Simulation summary

| crystal | symmetry | theory | remark | highest phonon wavenumber at q = 0 (without LO–TO splitting) [cm-1] |
|---|---|---|---|---|
| Y3Al2InN6 | C2/m | r²SCAN+D3(BJ)-ATM | without LO-TO splitting | 693 |